Computed values

r²SCAN+rVV10 predicts that PaPuCl5 [P21/m, no. 11] has a hole mass (along b) of 2.9 m_e and a hole mass (along [101]) of 14 m_e.
r²SCAN+rVV10 gives Ca2GaBi4 [I4/mmm, no. 139] an interband ε2 (3 eV) of 4.0 and an interband ε2 (5 eV) of 6.2.
r²SCAN+rVV10 predicts that KTlZrBr6 [P-31c] has a nearest neighbours (Zr–Br) of 2.63 Å, a nearest neighbours (K–Br) of 3.24 Å and a nearest neighbours (Tl–Br) of 3.26 Å.
r²SCAN+U predicts that RbV2WO8 [C2/m, no. 12] has a volume of 17.3 Å³ per atom.